Computed values

r2SCAN gives SrPdFeF6 [P-31c] a net spin moment of 0.41 μB/atom.

PBEsol+DMFT gives HgMnSeTe [P3m1] (on the lattice of HgZnSeTe) a maximum long-time d-shell magnetic moment in the paramagnetic phase of 4.468 μ_B and a largest equal-time local magnetic moment of any d shell of 4.512 μ_B.